First-principles data

BV2 (space group I4/mcm) by HSE06 → density of electronic states g(E) within roughly 0.2 eV on either side of the Fermi level 0.392 states/eV per atom
Ag3Ca3P2Sb (space group P-6), in the unit cell of Ca3Ag3AsP2 by PBEsol → frequency of the lowest Γ-point optical mode (negative values denote imaginary frequencies) 75.23 1/cm
Co4NiPd (space group Amm2) by MACE-MPA-0 (machine-learned potential) (remark: without LO-TO splitting) → highest Γ-point phonon frequency 257 1/cm
wurtzite GeC (space group P63mc), -1.5% biaxial strain in the (0001) plane by GW (G₀W₀@PBE) → computed smallest direct gap 4.405 eV